DFT results

a single Zn adatom at an A step (with a square microfacet) of Ir(111); transition-state theory on r²SCAN+rVV10 (remark: this method missed its lab check on barriers; only a scale, as the barrier is under 3 kT); hop frequency per pathway for crossing the descending step at 25 °C: 1.1e+11 s⁻¹; hop frequency per pathway for crossing the descending step at 100 °C: 2e+11 s⁻¹; hop frequency per pathway for crossing the descending step at 250 °C: 3.8e+11 s⁻¹; hop frequency per pathway for crossing the descending step at 400 °C: 5.5e+11 s⁻¹
isolated Pt adatom at the B-type step (triangular microfacet) on Au(111); transition-state theory on PBEsol with r²SCAN+rVV10's prefactor (remark: the same calculation in r2SCAN+rVV10 missed its lab check on barriers; the adatom is metastable, as it's lower once it enters or rearranges the surface); hop frequency per pathway for crossing the descending step at 25 °C: 0.17 s⁻¹; hop frequency per pathway for crossing the descending step at 100 °C: 73 s⁻¹; hop frequency per pathway for crossing the descending step at 250 °C: 73000 s⁻¹; hop frequency per pathway for crossing the descending step at 400 °C: 3.3e+06 s⁻¹
a single Ni adatom at a close-packed step of Ag(100); transition-state theory on PBEsol with r²SCAN+rVV10's prefactor (remark: the same calculation in r2SCAN+rVV10 missed its lab check on barriers; the adatom is metastable, as it's lower once it enters or rearranges the surface; functionals disagree on its spin); hop frequency per pathway for crossing the descending step at 25 °C: 1.5e-08 s⁻¹; hop frequency per pathway for crossing the descending step at 100 °C: 0.00019 s⁻¹; hop frequency per pathway for crossing the descending step at 250 °C: 9.4 s⁻¹; hop frequency per pathway for crossing the descending step at 400 °C: 3700 s⁻¹